DFT results

[r2SCAN+rVV10] LaBO₃ (011) covered by AuSn₄ (001): d_min (film–substrate) = 2.17 angstrom, interfacial dipole energy = 1.18 eV
[r2SCAN+rVV10] ZrN (100) covered by MgF₂ (100) (remark: an idealized interface; this method failed its lab check): high-frequency (clamped-ion) inverse interface capacitance = -4.3 m²/F, frozen-ion interfacial contribution to the equivalent oxide thickness = -1.5 angstrom
[r2SCAN+rVV10] Fd-3m MgAl2O4(111) on R-3 La4Ti3O12(0001): work of separation = 3.26 J/m^2, d_min (film–substrate) = 1.83 angstrom, interfacial dipole energy = -0.98 eV
[r2SCAN+rVV10] Pm-3m NiAl(111) on C2/m AlNbO4(001): d_min (film–substrate) = 1.87 angstrom, interfacial dipole energy = 0.75 eV
[r2SCAN with HSE06 band edges] crystalline W3HfC4 on amorphous HfO2 with 4.5 O/nm² between them (remark: a learned potential made the glass; doubtful): p-type Schottky barrier = 3.84 eV
[HSE06 + SOC] In₀.₀₆₂₅Ga₀.₉₃₇₅Sb/In₀.₀₆₂₅Ga₀.₉₃₇₅As₀.₂₅Sb₀.₇₅ interface on a (001) InAs substrate: conduction band offset (second layer relative to the first layer) = -0.245 eV, valence band offset (first layer relative to the second layer) = 0.095 eV, calculated energy gap of the first layer = 0.516 eV, calculated energy gap of the second layer = 0.367 eV
[r2SCAN+rVV10 with HSE06 band edges] BaMoO₄ (101) on an InTaO₄ (010) substrate: valence band offset (film relative to the substrate) = -0.39 eV, conduction band offset (film relative to the substrate) = -0.23 eV
[r2SCAN+rVV10] Ti (0001) on an AlF₃ (011̄2) substrate: equilibrium interfacial distance d0 = 1.33 angstrom
[r2SCAN with HSE06's opening] amorphous SiO₂/largely crystalline HfO₂ with a layer of Al oxide (remark: a learned potential made the glass): calculated slab band gap = 4.997 eV
[r2SCAN+rVV10] InSb (110) covered by Rb₂CaH₄ (001): work of separation = 0.17 J/m^2, d_min (film–substrate) = 3.61 angstrom, interfacial dipole energy = -0.62 eV
[r2SCAN with HSE06's opening] amorphous SiO2/largely crystalline HfO2 with an oxide layer of 75% P and 25% Sr (remark: a learned potential made the glass): calculated slab band gap = 4.726 eV
[r2SCAN+rVV10] Fe (110) on a rutile-structured TiO₂ (110) substrate: equilibrium interfacial distance d0 = 1.37 angstrom
[r2SCAN+rVV10] P-62m Pd2Ge(11-21) on R-3m PtCoO2(0001): work of separation = 4.51 J/m^2, d_min (film–substrate) = 2.41 angstrom, Φ(film) − Φ(substrate) = -0.27 eV
[r2SCAN+rVV10 with HSE06 band edges] MoO₃ (100) on a RuAl₂ (001) substrate: valence band offset (film relative to the substrate) = -3.40 eV, conduction band offset (film relative to the substrate) = -0.79 eV
[r2SCAN with hybrid band edges] a-B₀.₈Mg₀.₂O₁.₄ on GaN (remark: a learned potential made the glass; this method failed a lab check: barrier for electrons): electron barrier height = 4.171 eV
[r2SCAN+rVV10] RuAl (110) covered by ferroelectric orthorhombic ZrO₂ (110) (remark: this method missed its lab check): out-of-plane high-frequency dielectric constant of the film = 5.12